Computed values

rock-salt lanthanum monoselenide, (1 1 0) facet, t_film = 12.8 Å / r2SCAN / surface energy γ 0.94 J/m²
Al4GaP3As2 [Imm2], (1 0 0) facet, t_film = 7.9 Å / MS2 (remark: doubtful: it includes the strain energy of another functional's geometry) / surface energy γ 0.93 J/m²
AlYN2 [R-3m], (11-20) facet, t_film = 6.4 Å / PBEsol / EA 1.96 eV
WNbSSe3 [P3m1] / optB88-vdW / Voigt–Reuss–Hill shear modulus 26.90 GPa / modulus of elasticity (Hill average) 68.08 GPa / elastic constant C11 164.8 GPa / elastic constant C12 46.41 GPa / elastic constant C13 11.48 GPa / elastic constant C33 50.49 GPa
AlGaInP3 [Cm], (0 1 0) facet, t_film = 8.0 Å / HSE06@PBE / EA 3.76 eV
lithium fluoride (LiF), (0 0 1) facet, t_film = 13.7 Å / LDA / ionization potential (IP) 8.04 eV; vs experiment: LiF (Fm-3m): ionisation energy = 12 eV (approximate value, top of F 2p valence band)
MnNaP [P4/nmm], neutral interstitial O, 24-atom host supercell, chemical potentials taken from the elemental phases / PBEsol / energy of formation -0.92 eV
R-niobium pentoxide, (1 0 0) facet, t_film = 6.4 Å / LDA (remark: doubtful: it includes the strain energy of another functional's geometry) / surface energy γ 0.97 J/m²
hexagonal germanium dioxide / r2SCAN0 / theoretical width of the largest electronic gap close to E_F 6.503 eV / theoretical energy separation between the highest filled and lowest empty states 6.503 eV; vs experiment: band gap = 6.6 eV (hexagonal, quartz type)
ordered MoS1.5Se0.5, P substituting for S (site 2 of 3) in a sheet, 8.33% P doping / r2SCAN (remark: doubtful) / EA 5.46 eV
wurtzite aluminum arsenide / PBE / lattice constant a 4.044 angstrom / cell length c 6.648 angstrom / ρ_calc 3.594 g/cm³ / average nearest-neighbor distance 2.479 angstrom / separation of the closest pair of atoms 2.479 angstrom; vs experiment: AlAs (zincblende, F-43m): density = 3.76 g/cm³
BiTaSe4 [P-6m2], Pb substituting for Bi, under -1.5% of biaxial strain in the (0001) plane, 1 in 4 / PBE+D3(BJ) / substitution energy 0.19 eV
molybdenum (Mo) / PW91 / N(E) within ~0.4 eV of E_F 0.677 states/eV per atom
Hf4S4Te3Se, sheet / PBEsol / average nearest-neighbor distance 2.615 angstrom / separation of the outermost nuclei along the surface normal 3.253 angstrom / lattice constant a 7.403 angstrom / mean Te–neighbor distance (3 nearest neighbors) 2.879 angstrom / mean Se–neighbor distance (3 nearest neighbors) 2.655 angstrom
GaAlIn2P4 [Cm], (0 1 0) facet, t_film = 8.1 Å / PBE / theoretical electronic band gap 1.42 eV; vs experiment: bulk Al0.25Ga0.25In0.5P (alloy, F-43m): band gap = 2.25 eV (disordered alloy, at direct-indirect crossover composition)
IrBa2O4 [I4/mmm], (0 0 1) facet, t_film = 19.6 Å / r2SCAN / surface energy γ 0.48 J/m²
NbSi3C4 [P3m1] / MACE-MPA-0 (machine-learned potential) / heat of formation -0.11 eV/atom
MoTaN2 [P-3m1], (10-10) facet, t_film = 5.0 Å / PET-OMAD-S (machine-learned potential) / surface energy γ 1.93 J/m²
Ru2TaHfO8 [C2/m] / PBEsol / theoretical electronic band gap 0.00 eV
Ni6Ge2P [P-62m] / PBEsol / heat of formation -0.47 eV/atom
ZrSnTe4 [P2/m] / PBE+D3(BJ) / theoretical electronic band gap 0.00 eV
Bi2Mg2Ca [P-3m1], neutral Mg-on-Ca antisite, periodic cell with 30 atoms / PBEsol / mean radial shift ⟨Δr⟩ of the defect's first neighbours (negative if inward) -0.090 angstrom / maximum atomic displacement in the host lattice 0.090 angstrom
TiGeSi [P2/c], (0 0 1) facet, t_film = 6.5 Å / r2SCAN / E_vac − E_F 4.05 eV
tin monoxide (SnO) [Pmn2_1] / HSE06@PBE / theoretical minimum direct band gap 2.554 eV; vs experiment: SnO (P4/nmm): smallest direct gap = 2.5 eV